DFT (r2SCAN) run on NaRh6Zn4Sn in I4/mmm finished: net magnetic moment μ = 0.0 μB/atom
DFT-PBE run on tetragonal GdAu₆Si₂ in P4/mmm finished: net magnetic moment μ = 0.0 μB/atom
HSEsol run on trigonal LiBiSe₂ in P3̄m1 finished: calculated direct gap E_g^dir = 1.57 eV, calculated E_gap with SO coupling = 0.83 eV, theoretical density = 6.60 g cm⁻³, signed distance to the hull of all other phases (positive above) = 27 meV/atom
DFT (r2SCAN) run on orthorhombic Li₂NiO₂ finished: theoretical density = 3.77 g cm⁻³, signed distance to the hull of all other phases (positive above) = -27 meV/atom, cohesive energy E_c = 4.38 eV per atom
DFT (r2SCAN) run on TlBaLaI6 in P312 finished: heat of formation = -1.6 eV per atom
hybrid DFT (HSE06) run on cubic Mg₄SnP₄ in P4̄3m finished: calculated E_g = 0.0 eV
DFT (r2SCAN) run on cubic K₂SiF₆ finished: B_0 = 25 GPa
DFT (r2SCAN) run on Rb2RhH5 in Fmm2 finished: heat of formation = -0.2 eV per atom
DFT-PBE run on orthorhombic Na₂Gd₂MgS₅ in Cmcm finished: theoretical density = 3.70 g cm⁻³, cohesive energy E_c = 4.33 eV per atom
DFT (r2SCAN) run on tetragonal Rb₅In₄I₉ in I4/mmm finished: net magnetic moment μ = 0.0 μB/atom
r2SCAN+rVV10 run on monoclinic BiMnTe₂I in C2/m finished: largest atom-resolved magnetic moment = 4.48 Bohr magnetons, saturation magnetization = 0.00 T, min(E_non-FM) − E_FM = -23.3 meV per magnetic atom
r2SCAN+U run on triclinic Y₄CuFe₂O₁₂ in P1̄ finished: heat of formation = -2.6 eV per atom
PBEsol+DMFT at 600 K with a fixed double counting, paramagnetic run on monoclinic CoVCl₆ in C2, double counting: fixed, kelvin: 600 finished: largest long-lived local moment along one axis in paramagnetic DMFT = 2.6 Bohr magnetons, maximum DMFT instantaneous local moment √⟨m_z²⟩ = 2.68 Bohr magnetons
hybrid DFT (HSE06) run on tetragonal K₂PdI₆ in I4/mmm finished: calculated direct gap E_g^dir = 1.01 eV
r2SCAN+D4 run on orthorhombic CuF₂ in Pna2₁ finished: theoretical density = 5.01 g cm⁻³, signed distance to the hull of all other phases (positive above) = 12 meV/atom; vs lab value: CuF2 (P21/c): density = 4.85 g/cm³
HSEsol run on orthorhombic Ca₂PdN₂ in Immm finished: net magnetic moment μ = 0.0 μB/atom